{"formula": "clean (100)-oriented TiN surface", "case": "reaction NiCp2 → Ni(C5H5)* + C5H5* (NiCp2 = bis(cyclopentadienyl)nickel) at a full inhibitor layer of butanethiol (bound by BuSH → C4H9S* + ½ H2; 5.6 per nm²), less one molecule per cell,, 1.78 nm² cell, gas at 10 Pa", "xc": "transition-state theory on optB88-vdW//r2SCAN+rVV10", "remark": "not checked against measurements; from a constrained structure, not a true saddle; the final products' energy is unknown; the inhibitors move aside, over an unknown barrier; the reference layer relaxed to a lower form; with estimated vibrations", "log10 of the site-normalised net rate (s⁻¹) at 150 °C, parallel reactions not considered": -44.0, "log10 of the site-normalised net rate (s⁻¹) at 250 °C, parallel reactions not considered": -35.6, "log10 of the site-normalised net rate (s⁻¹) at 350 °C, parallel reactions not considered": -29.8}
{"formula": "Mo(110) with a (2×1) overlayer of 0.5 ML O in threefold hollow sites", "case": "reaction C4H9S* → C4H8 + S* + H* at a full inhibitor layer of butanethiol (bound by BuSH → C4H9S* + ½ H2; 5.0 per nm²), 1.82 nm² cell", "xc": "transition-state theory on r2SCAN+rVV10", "remark": "this method missed its lab check on layers' densities and losses; the loss may only thin the layer; with estimated vibrations", "log10 of the site-normalised net rate (s⁻¹) at 150 °C, parallel reactions not considered": -3.2, "log10 of the site-normalised net rate (s⁻¹) at 250 °C, parallel reactions not considered": -0.1, "log10 of the site-normalised net rate (s⁻¹) at 350 °C, parallel reactions not considered": 2.0, "log10 of the site-normalised net rate (s⁻¹) at 450 °C, parallel reactions not considered": 3.5}
{"formula": "Si(100)-(2×1), with one OH and one H on each dimer, and every OH on the same side of the row", "case": "reaction Si-H* + RuCp2 → Si-Ru(C5H5)* + CpH (with further changes of bonds; RuCp2 = bis(cyclopentadienyl)ruthenium), 1.18 nm² cell, gas at 10 Pa", "xc": "transition-state theory on HSE06-D3(BJ)//r2SCAN+rVV10", "remark": "r2SCAN+rVV10 missed its lab check on sticking probabilities; other bonds change too", "log10 of the site-normalised net rate (s⁻¹) at 150 °C, parallel reactions not considered": -19.1, "log10 of the site-normalised net rate (s⁻¹) at 250 °C, parallel reactions not considered": -15.3, "log10 of the site-normalised net rate (s⁻¹) at 350 °C, parallel reactions not considered": -12.7, "log10 of the site-normalised net rate (s⁻¹) at 450 °C, parallel reactions not considered": -10.8}
{"formula": "bare Ru(0001) surface", "case": "reaction SiH(NMe2)3 → Si(NMe2)3* + H* (SiH(NMe2)3 = tris(dimethylamino)silane) at a full inhibitor layer of butanethiol (bound by BuSH → C4H9S* + ½ H2; 5.7 per nm²), 1.57 nm² cell, gas at 10 Pa", "xc": "transition-state theory on rev-vdW-DF2//r2SCAN+rVV10", "remark": "not checked against measurements; from a constrained structure, not a true saddle; the final products' energy is unknown; the inhibitors move aside, over an unknown barrier; with estimated vibrations", "log10 of the site-normalised net rate (s⁻¹) at 150 °C, parallel reactions not considered": -72.4, "log10 of the site-normalised net rate (s⁻¹) at 250 °C, parallel reactions not considered": -59.3, "log10 of the site-normalised net rate (s⁻¹) at 350 °C, parallel reactions not considered": -50.4}
{"formula": "a-Al2O3 with an OH site density of 7.2 sites/nm²", "case": "reaction GaCl3 → GaCl2* + Cl* at a full inhibitor layer of aniline (bound by aniline + OH* → C6H6N* + H2O; 4.5 per nm²), less one molecule per cell,, 1.11 nm² cell, gas at 10 Pa", "xc": "transition-state theory on ωB97M-V//r2SCAN+rVV10", "remark": "not checked against measurements; from a constrained structure, not a true saddle; one patch of a glass that a learned potential made; the product can fall back, so it assumes a further step that takes 1 s; the slab has a lower form; the top may be a constrained point on the way into the layer; with estimated vibrations", "log10 of the site-normalised net rate (s⁻¹) at 150 °C, parallel reactions not considered": 4.1, "log10 of the site-normalised net rate (s⁻¹) at 250 °C, parallel reactions not considered": 2.1, "log10 of the site-normalised net rate (s⁻¹) at 350 °C, parallel reactions not considered": -0.4}
{"formula": "bare W(110) surface", "case": "reaction MoO2(acac)2 → MoO(acac)2* + O* (MoO2(acac)2 = bis(acetylacetonato)dioxomolybdenum) at a full inhibitor layer of acetic acid (bound by AcOH → C2H3O2* + ½ H2; 7.4 per nm²), 1.48 nm² cell, gas at 10 Pa", "xc": "transition-state theory on r2SCAN+rVV10", "remark": "not checked against measurements; from a constrained structure, not a true saddle; the final products' energy is unknown; the inhibitors move aside, over an unknown barrier; with estimated vibrations", "log10 of the site-normalised net rate (s⁻¹) at 150 °C, parallel reactions not considered": -50.4, "log10 of the site-normalised net rate (s⁻¹) at 250 °C, parallel reactions not considered": -41.8, "log10 of the site-normalised net rate (s⁻¹) at 350 °C, parallel reactions not considered": -36.0}
{"formula": "a-SiO2 with an OH site density of 4.1 sites/nm²", "case": "reaction O-[C3H9Si]* + Ni(dmap)2 → O-Ni(dmap)* + [C3H9Si]dmap (Ni(dmap)2 = bis(1-dimethylamino-2-propoxo)nickel) at a full inhibitor layer of (dimethylamino)trimethylsilane (bound by SiMe3(NMe2) + H* → SiC3H9* + C2H7N; 2.8 per nm²), less one molecule per cell,, 1.45 nm² cell, gas at 10 Pa", "xc": "transition-state theory on ωB97M-V//r2SCAN+rVV10", "remark": "not checked against measurements; its electronic state is in doubt; one patch of a glass that a learned potential made; the slab has a lower form; with estimated vibrations", "log10 of the site-normalised net rate (s⁻¹) at 150 °C, parallel reactions not considered": -25.6, "log10 of the site-normalised net rate (s⁻¹) at 250 °C, parallel reactions not considered": -21.7, "log10 of the site-normalised net rate (s⁻¹) at 350 °C, parallel reactions not considered": -19.1}
{"formula": "disordered RuO2 layer on Ru(0001), with 3.8 OH per nm² (a model of ruthenium's native oxide)", "case": "reaction Ru(EtCp)2 → C14H17Ru* + H* (by C-H scission; Ru(EtCp)2 = bis(ethylcyclopentadienyl)ruthenium) at a full inhibitor layer of bis(dimethylamino)dimethylsilane (bound by SiMe2(NMe2)2 + H* → SiC4H12N* + C2H7N; 1.9 per nm²), 1.57 nm² cell, gas at 10 Pa", "xc": "transition-state theory on rev-vdW-DF2//r2SCAN+rVV10", "remark": "not checked against measurements; an unconfirmed saddle; its electronic state is in doubt; one patch of a glass that a learned potential made; the product can fall back, so it assumes a further step that takes 1 s; with estimated vibrations", "log10 of the site-normalised net rate (s⁻¹) at 150 °C, parallel reactions not considered": -42.1, "log10 of the site-normalised net rate (s⁻¹) at 250 °C, parallel reactions not considered": -36.9, "log10 of the site-normalised net rate (s⁻¹) at 350 °C, parallel reactions not considered": -33.3}
{"formula": "bare Co(0001)", "case": "reaction CoCp(CO)2 → Co(CO)2* + C5H5* (CoCp(CO)2 = dicarbonyl(cyclopentadienyl)cobalt) at a full inhibitor layer of (dimethylamino)trimethylsilane (bound by SiMe3(NMe2) → SiC5H14N* + ½ H2; 2.0 per nm²), 1.47 nm² cell, gas at 10 Pa", "xc": "transition-state theory on rev-vdW-DF2//r2SCAN+rVV10", "remark": "not checked against measurements; a higher saddle may lie on the way; no saddle was found; other bonds change too; the inhibitors move aside, over an unknown barrier; the product can fall back, so it assumes a further step that takes 1 s; the products lie above the transition state; with estimated vibrations", "log10 of the site-normalised net rate (s⁻¹) at 150 °C, parallel reactions not considered": -7.4, "log10 of the site-normalised net rate (s⁻¹) at 250 °C, parallel reactions not considered": -6.0, "log10 of the site-normalised net rate (s⁻¹) at 350 °C, parallel reactions not considered": -6.5}
{"formula": "clean (100)-oriented TiC surface", "case": "reaction MoOCl4 → MoCl4* + O*, 1.21 nm² cell, gas at 10 Pa", "xc": "transition-state theory on r2SCAN+rVV10", "remark": "this method missed its lab check on sticking probabilities; with estimated vibrations", "log10 of the site-normalised net rate (s⁻¹) at 150 °C, parallel reactions not considered": -8.1, "log10 of the site-normalised net rate (s⁻¹) at 250 °C, parallel reactions not considered": -4.1, "log10 of the site-normalised net rate (s⁻¹) at 350 °C, parallel reactions not considered": -1.4, "log10 of the site-normalised net rate (s⁻¹) at 450 °C, parallel reactions not considered": 0.6}
{"formula": "bare amorphous HfO2 substrate", "case": "reaction Ru(tmm)(CO)3 → RuC7H6O3* (in which its C bonds to the surface's O; Ru(tmm)(CO)3 = tricarbonyl(trimethylenemethane)ruthenium), 1.19 nm² cell, gas at 10 Pa", "xc": "transition-state theory on rev-vdW-DF2//r2SCAN+rVV10", "remark": "this method missed its lab check on sticking probabilities; one patch of a glass that a learned potential made; the adsorbed molecule has a nearly broken bond; the product can fall back, so it assumes a further step that takes 1 s", "log10 of the site-normalised net rate (s⁻¹) at 150 °C, parallel reactions not considered": -3.3, "log10 of the site-normalised net rate (s⁻¹) at 250 °C, parallel reactions not considered": -5.6, "log10 of the site-normalised net rate (s⁻¹) at 350 °C, parallel reactions not considered": -7.2, "log10 of the site-normalised net rate (s⁻¹) at 450 °C, parallel reactions not considered": -8.3}
{"formula": "bare Rh(111) surface", "case": "reaction MoO2Cl2 → MoO2Cl* + Cl*, 0.99 nm² cell, gas at 10 Pa", "xc": "transition-state theory on rev-vdW-DF2//r2SCAN+rVV10", "remark": "this method missed its lab check on sticking probabilities; an upper limit; its electronic state is in doubt; no saddle was found; r2SCAN+rVV10's magnetism here may be an artefact", "log10 of the site-normalised net rate (s⁻¹) at 150 °C, parallel reactions not considered": 4.3, "log10 of the site-normalised net rate (s⁻¹) at 250 °C, parallel reactions not considered": 4.2, "log10 of the site-normalised net rate (s⁻¹) at 350 °C, parallel reactions not considered": 4.2, "log10 of the site-normalised net rate (s⁻¹) at 450 °C, parallel reactions not considered": 3.9}
{"formula": "bare Cu(111) surface", "case": "reaction HfI4 → HfI3* + I* at a full inhibitor layer of acetic acid (bound by AcOH → C2H3O2* + ½ H2; 6.7 per nm²), less one molecule per cell,, 1.48 nm² cell, gas at 10 Pa", "xc": "transition-state theory on rev-vdW-DF2//r2SCAN+rVV10", "remark": "not checked against measurements; from a constrained structure, not a true saddle; the inhibitors move aside, over an unknown barrier; the top may be a constrained point on the way into the layer; with estimated vibrations", "log10 of the site-normalised net rate (s⁻¹) at 150 °C, parallel reactions not considered": -4.7, "log10 of the site-normalised net rate (s⁻¹) at 250 °C, parallel reactions not considered": -4.0, "log10 of the site-normalised net rate (s⁻¹) at 350 °C, parallel reactions not considered": -3.5}
{"formula": "amorphous MoO3 with 4.1 OH per nm² (a model of molybdenum's native oxide)", "case": "reaction O-[C4H12NSi]* + MoCl5 → O-MoCl4* + [C4H12NSi]Cl at a full inhibitor layer of bis(dimethylamino)dimethylsilane (bound by SiMe2(NMe2)2 + H* → SiC4H12N* + C2H7N; 2.0 per nm²), 1.46 nm² cell, gas at 10 Pa", "xc": "transition-state theory on HSE06-D3(BJ)//r2SCAN+rVV10", "remark": "not checked against measurements; a structure isn't fully relaxed; one patch of a glass that a learned potential made; with estimated vibrations", "log10 of the site-normalised net rate (s⁻¹) at 250 °C, parallel reactions not considered": -1.5, "log10 of the site-normalised net rate (s⁻¹) at 400 °C, parallel reactions not considered": -1.5, "log10 of the site-normalised net rate (s⁻¹) at 550 °C, parallel reactions not considered": -1.4}
{"formula": "clean distorted cubic-phase TaN(100)", "case": "reaction RuCpEt(CO)2 → Ru(C5H5)(CO)2* + Et* (RuCpEt(CO)2 = dicarbonyl(cyclopentadienyl)(ethyl)ruthenium), 1.54 nm² cell, gas at 10 Pa", "xc": "transition-state theory on optB88-vdW//r2SCAN+rVV10", "remark": "r2SCAN+rVV10 missed its lab check on sticking probabilities; a structure isn't fully relaxed; its electronic state is in doubt; the ideal slab's distortion is peculiar to this cell", "log10 of the site-normalised net rate (s⁻¹) at 150 °C, parallel reactions not considered": 4.2, "log10 of the site-normalised net rate (s⁻¹) at 250 °C, parallel reactions not considered": 4.2, "log10 of the site-normalised net rate (s⁻¹) at 350 °C, parallel reactions not considered": 4.1, "log10 of the site-normalised net rate (s⁻¹) at 450 °C, parallel reactions not considered": 4.1}
{"formula": "β-Si3N4(0001) with 6.0 OH and 6.0 NH per nm², carrying the product of O-H* + Ru(cymene)(chd) → O-Ru(cymene)(chd·H)*", "case": "reaction Ru(cymene)(chd·H)* + H2 → Ru(chd·H)(H2)* + cymene, 1.50 nm² cell, gas at 10 Pa", "xc": "transition-state theory on rev-vdW-DF2//r2SCAN+rVV10", "remark": "not checked against measurements; a lower path may exist; from a constrained structure, not a true saddle; the slab has a lower form; with estimated vibrations", "log10 of the site-normalised net rate (s⁻¹) at 150 °C, parallel reactions not considered": -14.0, "log10 of the site-normalised net rate (s⁻¹) at 250 °C, parallel reactions not considered": -10.3, "log10 of the site-normalised net rate (s⁻¹) at 350 °C, parallel reactions not considered": -7.9, "log10 of the site-normalised net rate (s⁻¹) at 450 °C, parallel reactions not considered": -6.1}
{"formula": "bare C54-TiSi2(001)", "case": "reaction [C2H5O]* + MoCl5 → Cl* + [C2H5O]MoCl4 at a full inhibitor layer of ethanol (bound by EtOH → C2H5O* + H*; 5.1 per nm²), 1.57 nm² cell, gas at 10 Pa", "xc": "transition-state theory on rev-vdW-DF2//r2SCAN+rVV10", "remark": "not checked against measurements; an unconfirmed saddle; the adsorbed precursor is ionized, so this holds only at about one per cell; the separated products may be too high; the slab has a lower form; with estimated vibrations", "log10 of the site-normalised net rate (s⁻¹) at 250 °C, parallel reactions not considered": 0.8, "log10 of the site-normalised net rate (s⁻¹) at 400 °C, parallel reactions not considered": 0.1, "log10 of the site-normalised net rate (s⁻¹) at 550 °C, parallel reactions not considered": -0.3}
{"formula": "bare Pt(111) surface", "case": "reaction C2H3O2* → CH3* + CO2 at a full inhibitor layer of acetic acid (bound by AcOH → C2H3O2* + ½ H2; 7.2 per nm²), 1.67 nm² cell", "xc": "transition-state theory on optB88-vdW//r2SCAN+rVV10", "remark": "r2SCAN+rVV10 missed its lab check on layers' densities and losses; a higher saddle may lie on the way; faster ways of decomposing weren't searched", "log10 of the site-normalised net rate (s⁻¹) at 150 °C, parallel reactions not considered": -15.5, "log10 of the site-normalised net rate (s⁻¹) at 250 °C, parallel reactions not considered": -10.0, "log10 of the site-normalised net rate (s⁻¹) at 350 °C, parallel reactions not considered": -6.2, "log10 of the site-normalised net rate (s⁻¹) at 450 °C, parallel reactions not considered": -3.5}
{"formula": "H-terminated 4H-SiC(0001) (one H per surface Si atom)", "case": "reaction Si-H* + Ru(dmbd)(CO)3 → Si-Ru(CO)3(dmbd·H)* (Ru(dmbd)(CO)3 = tricarbonyl(2,3-dimethylbutadiene)ruthenium), 0.98 nm² cell, gas at 10 Pa", "xc": "transition-state theory on HSE06-D3(BJ)//r2SCAN+rVV10", "remark": "r2SCAN+rVV10 missed its lab check on sticking probabilities; on the hexagonally stacked one of this polytype's two terraces; the product can fall back, so it assumes a further step that takes 1 s; with estimated vibrations", "log10 of the site-normalised net rate (s⁻¹) at 150 °C, parallel reactions not considered": -24.6, "log10 of the site-normalised net rate (s⁻¹) at 250 °C, parallel reactions not considered": -22.4, "log10 of the site-normalised net rate (s⁻¹) at 350 °C, parallel reactions not considered": -20.9, "log10 of the site-normalised net rate (s⁻¹) at 450 °C, parallel reactions not considered": -19.8}
{"formula": "wz-CoO(0001) with 5.7 bridging OH nm⁻², as a model of the native oxide on cobalt", "case": "reaction [C4H9O3P]H* + MoCl5 → [C4H9O3P]MoCl4* + HCl at a full inhibitor layer of butylphosphonic acid (bound by BuPO3H2 → PC4H10O3* + H*; 2.8 per nm²), 1.40 nm² cell, gas at 10 Pa", "xc": "transition-state theory on HSE06-D3(BJ)//r2SCAN+rVV10", "remark": "not checked against measurements; a chelated product may be lower; an unconfirmed saddle; its electronic state is in doubt; the separated products may be too high; with estimated vibrations", "log10 of the site-normalised net rate (s⁻¹) at 250 °C, parallel reactions not considered": 3.9, "log10 of the site-normalised net rate (s⁻¹) at 400 °C, parallel reactions not considered": 3.6, "log10 of the site-normalised net rate (s⁻¹) at 550 °C, parallel reactions not considered": 3.3}
{"formula": "(0001)-oriented hexagonal La2O3 with a hydroxyl-terminated surface carrying 10.0 OH sites per nm²", "case": "reaction MoCl5 → MoCl4* + Cl* at a full inhibitor layer of aniline (bound by aniline + OH* → C6H6N* + H2O; 3.3 per nm²), 1.20 nm² cell, gas at 10 Pa", "xc": "transition-state theory on r2SCAN+rVV10", "remark": "not checked against measurements; a higher saddle may lie on the way; a surface atom is drawn up, over an unknown barrier; an unconfirmed saddle; other bonds change too; the adsorbed precursor is ionized, so this holds only at about one per cell; the inhibitors move aside, over an unknown barrier; the product can fall back, so it assumes a further step that takes 1 s; the slab has a lower form; the surface has many forms, and lower ones may exist; with estimated vibrations", "log10 of the site-normalised net rate (s⁻¹) at 250 °C, parallel reactions not considered": -6.7, "log10 of the site-normalised net rate (s⁻¹) at 400 °C, parallel reactions not considered": -8.3, "log10 of the site-normalised net rate (s⁻¹) at 550 °C, parallel reactions not considered": -9.3}
{"formula": "rutile SnO2(110) with 4.7 nm⁻² terminal OH and 4.7 nm⁻² bridging OH", "case": "reaction O-H* + Ru(EtCp)2 → O-Ru(EtCp)* + EtCpH (Ru(EtCp)2 = bis(ethylcyclopentadienyl)ruthenium), 1.29 nm² cell, gas at 10 Pa", "xc": "transition-state theory on HSE06-D3(BJ)//r2SCAN+rVV10", "remark": "r2SCAN+rVV10 missed its lab check on sticking probabilities; an electron probably moves on adsorption; its electronic state is in doubt; sensitive to the slab's thickness", "log10 of the site-normalised net rate (s⁻¹) at 150 °C, parallel reactions not considered": -18.2, "log10 of the site-normalised net rate (s⁻¹) at 250 °C, parallel reactions not considered": -14.7, "log10 of the site-normalised net rate (s⁻¹) at 350 °C, parallel reactions not considered": -12.3, "log10 of the site-normalised net rate (s⁻¹) at 450 °C, parallel reactions not considered": -10.6}
{"formula": "pristine NiSi(010) in the Pnma setting, where b is the smallest lattice parameter", "case": "reaction Hf(NMe2)4 → C8H23HfN4* + H* (by C-H scission; Hf(NMe2)4 = tetrakis(dimethylamido)hafnium), 1.13 nm² cell, gas at 10 Pa", "xc": "transition-state theory on optB88-vdW//r2SCAN+rVV10", "remark": "r2SCAN+rVV10 missed its lab check on sticking probabilities; assumes that the H is carried off; crowded by its periodic images; the slab has a lower form; with estimated vibrations", "log10 of the site-normalised net rate (s⁻¹) at 150 °C, parallel reactions not considered": -4.7, "log10 of the site-normalised net rate (s⁻¹) at 250 °C, parallel reactions not considered": -1.4, "log10 of the site-normalised net rate (s⁻¹) at 350 °C, parallel reactions not considered": 0.8, "log10 of the site-normalised net rate (s⁻¹) at 450 °C, parallel reactions not considered": 2.2}
{"formula": "bare WC(0001), ending in W", "case": "reaction [C6H5N]H* + HfCl4 → [C6H5N]HfCl3* + HCl at a full inhibitor layer of aniline (bound by aniline → C6H6N* + ½ H2; 3.4 per nm²), 0.88 nm² cell, gas at 10 Pa", "xc": "transition-state theory on r2SCAN+rVV10", "remark": "not checked against measurements; from a constrained structure, not a true saddle; the layer has a lower form; the products lie above the transition state; with estimated vibrations", "log10 of the site-normalised net rate (s⁻¹) at 150 °C, parallel reactions not considered": -6.4, "log10 of the site-normalised net rate (s⁻¹) at 250 °C, parallel reactions not considered": -4.9, "log10 of the site-normalised net rate (s⁻¹) at 350 °C, parallel reactions not considered": -4.0}